Simulation summary

According to GFN1-xTB (tight binding), a sheet of Mo2 S1 Se3 (uniaxially strained by -1.5% along a shortest lattice vector) has an energy relative to the unstrained structure of 1.756 meV per atom and a uniaxial membrane stress (negative in compression) of -1.192 N/m.